[r2SCAN+U+rVV10] WOCl3 (space group #136): maximum spin moment within an atomic sphere = 0.40 μ_B, average spin splitting in the highest 1 eV of occupied states = 0.008 eV, avg. spin splitting (CBM to CBM + 1 eV) = 0.002 eV, relative energy of the lowest-lying non-altermagnetic spin structure (lowest altermagnet taken as zero) = 0.3 meV per magnetic atom
[r2SCAN] barium palladium tantalum oxide Ba4PdTaO8 (space group #65) (remark: elastically unstable): elastic stiffness C11 = 192 GPa, elastic stiffness C12 = 64.9 GPa, elastic stiffness C13 = 84.5 GPa, elastic stiffness C22 = 203 GPa, elastic stiffness C23 = 63.5 GPa, elastic stiffness C33 = 191 GPa
[r2SCAN+U] TlPuO(AsO4) (space group #15): average Tl Bader charge = 0.80 e, average Pu Bader charge = 2.54 e, average As Bader charge = 2.84 e, average O Bader charge = -1.24 e
[HSE06] neodymium tungsten oxide Nd2W2O9 (space group #14) (remark: 4f levels left out): computed smallest direct band-gap energy Eg,dir = 4.79 eV, computed Eg (with SOC) = 4.74 eV, computed Eg^dir (with SOC) = 4.74 eV